First-principles data

MgAlGe [Pnma, no. 62] by r²SCAN → formation energy -0.1 eV per atom
RaHI [P4/nmm, no. 129] by r2SCAN+rVV10 → formation energy -1.4 eV per atom
LiNiAlSi [F-43m] by r²SCAN → formation energy -0.4 eV per atom
GeTe [P63mc] by HSE06+D3 → formation energy 0.1 eV per atom; vs observed: GeTe (R3m): formation enthalpy -7.8 kcal/mol (298 K)
Ti$_4$Mo$_2$TcCu [P4/mmm, no. 123] by PBE → formation energy -0.2 eV per atom
MgRhSb [F$\bar{4}$3m, no. 216] by LDA → formation energy -0.5 eV per atom
CsCl-type CaHg [Pm-3m] by PBEsol → formation energy -0.6 eV per atom; vs observed: formation enthalpy -114 kJ/mol (298 K, Knudsen effusion mass spectrometry)
1T-NbTe$_2$ by r2SCAN+rVV10 → formation energy -0.5 eV per atom